Formula, Symmetry, System, Theory, Volume [Å³/atom]
SrCa2SSe2, Immm, -2.4% biaxial strain in the (001) plane, HSE, 25.8